Task: estimate the r2SCAN+rVV10 result for a rearranged form of bare C54-TiSi2(001), after adsorbing 0.6 O per nm² (1.57 nm² cell) (remark: a rebuilt layer, which a real surface needn't reach; from a provisional projection).
Answer: initial average ICOHP of the back bonds to silicon and titanium left intact by the modification, for surface titanium that binds 1 of the introduced oxygen atoms -1.91 eV and average ICOHP of intact back bonds to Si and Ti after modification, for surface Ti bonded to 1 added O -1.75 eV